| formula | symmetry | theory | result |
|---|---|---|---|
| B6 Ti1 W2 | No. 166 | r2SCAN meta-GGA | atomic volume 9 Å^3/atom |
| film of ZnO (10-10) (P63mc) on MgI2 (01-11) (P-3m1) | - | r2SCAN+rVV10 | work of separation W_sep 0.809 J/m2; shortest nearest-neighbour distance across the interface 1.96 Å; interface dipole potential step ΔV -0.513 eV |
| film of Ca2ZnN2 (001) (I4/mmm) on In2S3 (001) (I41/amd) | - | r2SCAN+rVV10 | work of separation W_sep 0.874 J/m2; shortest nearest-neighbour distance across the interface 2.14 Å; interface dipole potential step ΔV -3.05 eV |
| Rh (001)/corundum-type In2O3 (01−12) interface | - | r2SCAN+rVV10 with HSE06 band edges | n-type SBH 0.0412 eV |